With HSE06@PBE, we obtain for a (110) film of LiI (about 11 Å thick, with H for the outermost I) a conduction band minimum below the vacuum level of 1.21 eV. Calculations on a 2D sheet of WRe2S3Se3 with DFT (PBE) (remark: doubtful) yield a conduction band minimum below the vacuum level of 4.18 eV.